Simulation summary

At the DFT-PBEsol level, Nb2Pd3 (Immm) (+3% uniaxial strain along [010], other dimensions held) shows a calculated bandgap of 0.0 eV. According to TPSS, GaBAsSb (Pmm2) (at 3 GPa) has a calculated bandgap of 0.0 eV.